Calculated properties

aluminium oxybromide (Pca2_1, No. 29), (010) surface by r2SCAN+rVV10 → surface energy 0.11 J/m²